First-principles data

DFT-r2SCAN gives CaHfWO6 (P-31c) (remark: without LO-TO splitting) a highest Γ-point phonon frequency of 791 cm⁻¹.

DFT-r2SCAN predicts that La4TiO4Se4 (C2/m) (remark: has imaginary modes; without LO-TO splitting) has a highest Γ-point phonon frequency of 609 cm⁻¹.